We ran r²SCAN+rVV10 on Ag₂Te₃ [Immm] and found that its electric field gradient V_zz at Ag is 6.37 ×10²¹ V/m² and its EFG asymmetry parameter η at the Ag site is 0.03. When MgMnSe₂ [R3̄m] is calculated with r²SCAN, the electric field gradient V_zz at Mg is 0.011 ×10²¹ V/m², the EFG asymmetry parameter η at the Mg site is 0.32, the magnitude of the Mg quadrupole coupling constant is 0.054 MHz, the highest-frequency Mg NQR line is 0.016 MHz, the electric field gradient V_zz at Mn is 0.04 ×10²¹ V/m² and the EFG asymmetry parameter η at the Mn site is 0.27. We ran r²SCAN+rVV10 on Cs₂KCu₃P₂ [R3̄m] and found that its electric field gradient V_zz at P is -0.188 ×10²¹ V/m² and its EFG asymmetry parameter η at the P site is 0.00. We ran r²SCAN on FeNi₂Pd₆ [P3̄] and found that its electric field gradient V_zz at Fe is 0.10 ×10²¹ V/m², its EFG asymmetry parameter η at the Fe site is 0.00, its electric field gradient V_zz at Ni is 1.77 ×10²¹ V/m², its EFG asymmetry parameter η at the Ni site is 0.00, its magnitude of the Ni quadrupole coupling constant is 6.93 MHz and its highest-frequency Ni NQR line is 3.46 MHz. We ran r²SCAN+rVV10 on CaGd₂Po₄ [P2/m] and found that its electric field gradient V_zz at Ca is -0.94 ×10²¹ V/m², its EFG asymmetry parameter η at the Ca site is 0.11, its magnitude of the Ca quadrupole coupling constant is 0.923 MHz and its highest-frequency Ca NQR line is 0.198 MHz. We ran r²SCAN on YSc5Al3 [P63/mcm] and found that its electric field gradient V_zz at Y is 1.25 ×10²¹ V/m², its EFG asymmetry parameter η at the Y site is 0.00, its electric field gradient V_zz at Al is 0.93 ×10²¹ V/m², its EFG asymmetry parameter η at the Al site is 0.80, its magnitude of the Al quadrupole coupling constant is 3.30 MHz and its highest-frequency Al NQR line is 0.902 MHz. We ran r²SCAN on Mg₄PdAg₃ [P4/mmm] and found that its electric field gradient V_zz at Pd is 0.58 ×10²¹ V/m², its EFG asymmetry parameter η at the Pd site is 0.00, its magnitude of the Pd quadrupole coupling constant is 9.32 MHz and its highest-frequency Pd NQR line is 2.79 MHz. When BaV₁₀O₁₇ [C2/c] is calculated with r²SCAN+U, the electric field gradient V_zz at Ba is -6.90 ×10²¹ V/m², the EFG asymmetry parameter η at the Ba site is 0.21, the magnitude of the Ba quadrupole coupling constant is 39.4 MHz and the highest-frequency Ba NQR line is 19.8 MHz. We ran r²SCAN on Mg₆Rh [Cmcm] and found that its electric field gradient V_zz at Rh is 2.85 ×10²¹ V/m² and its EFG asymmetry parameter η at the Rh site is 0.64. When Zn2PI [I-42d] is calculated with r²SCAN+rVV10, the electric field gradient V_zz at I is -7.33 ×10²¹ V/m², the EFG asymmetry parameter η at the I site is 0.00, the magnitude of the I quadrupole coupling constant is 122 MHz and the highest-frequency I NQR line is 36.6 MHz. When gudmundite (FeSbS) is calculated with r²SCAN, the electric field gradient V_zz at S is -4.18 ×10²¹ V/m², the EFG asymmetry parameter η at the S site is 0.26, the magnitude of the S quadrupole coupling constant is 7.02 MHz and the highest-frequency S NQR line is 3.55 MHz. We ran r²SCAN on SrFeZnGa₂ [P4/mmm] and found that its electric field gradient V_zz at Sr is 0.66 ×10²¹ V/m², its EFG asymmetry parameter η at the Sr site is 0.00, its magnitude of the Sr quadrupole coupling constant is 4.85 MHz, its highest-frequency Sr NQR line is 0.808 MHz, its electric field gradient V_zz at Fe is -1.68 ×10²¹ V/m² and its EFG asymmetry parameter η at the Fe site is 0.00. We ran r²SCAN+U on SrCuHg₂F₈ [P1̄] and found that its electric field gradient V_zz at Sr is -3.20 ×10²¹ V/m², its EFG asymmetry parameter η at the Sr site is 0.40, its magnitude of the Sr quadrupole coupling constant is 23.6 MHz, its highest-frequency Sr NQR line is 3.88 MHz, its electric field gradient V_zz at Cu is -16.9 ×10²¹ V/m² and its EFG asymmetry parameter η at the Cu site is 0.13. We ran r²SCAN on Rb₂SrSnO₄ [I4̄] and found that its electric field gradient V_zz at Sr is 7.03 ×10²¹ V/m², its EFG asymmetry parameter η at the Sr site is 0.00, its magnitude of the Sr quadrupole coupling constant is 51.8 MHz, its highest-frequency Sr NQR line is 8.64 MHz, its electric field gradient V_zz at Sn is 7.19 ×10²¹ V/m² and its EFG asymmetry parameter η at the Sn site is 0.00. We ran r²SCAN+rVV10 on Ac₄ThP₅ [I4/m] and found that its electric field gradient V_zz at Ac is 7.45 ×10²¹ V/m², its EFG asymmetry parameter η at the Ac site is 0.09, its electric field gradient V_zz at Th is 17.2 ×10²¹ V/m², its EFG asymmetry parameter η at the Th site is 0.00, its magnitude of the Th quadrupole coupling constant is 1292 MHz and its highest-frequency Th NQR line is 388 MHz. When Ba₂LaCu₂NbO₈ [I4/mcm] is calculated with r²SCAN+U, the electric field gradient V_zz at Nb is -10.2 ×10²¹ V/m², the EFG asymmetry parameter η at the Nb site is 0.00, the magnitude of the Nb quadrupole coupling constant is 78.8 MHz and the highest-frequency Nb NQR line is 13.1 MHz.